Cs₂UCl₄F₂ (space group P-1); r2SCAN+U; onset of opposite-spin states below the top of the valence band: 1.82 eV; opposite-spin conduction band edge above the CBM: 0.66 eV